At the PET-OMat-S (machine-learned potential) level, the (11-20) surface plane of Al2Ga2BAs5 in R3m (7.8 Å film) shows an E_surf of 0.5 J/m^2.

At the r²SCAN+D3(BJ)-ATM level, the (010) surface plane of Bi2Ba5O2 in C2/m (5.5 Å film) shows an E_surf of 0.5 J/m^2.

At the HSE06 hybrid DFT level, a neutral Sn-on-S antisite (site 4 of 6) in Mo2SnS6 in P3m1 (36-atom cell, from the pure elements) (remark: doubtful: it includes the strain energy of another functional's geometry) shows an E_form of 3.1 eV.

According to r²SCAN+rVV10, the point defect Fe(Si) (site 1 of 3) in silicon dioxide (SiO2) in C2/m (1 in 12) has a net spin magnetic moment per cell of 4 μ_B and a largest local spin magnetic moment μ_spin of 3.080 μ_B.